Formula & Symmetry & Method & Density of states within about 0.2 eV of the Fermi level [states/eV per atom] \\
\hline
Hf$_{2}$PdNi$_{3}$Al$_{2}$ & P3m1, no. 156 & r2SCAN & 0.560 \\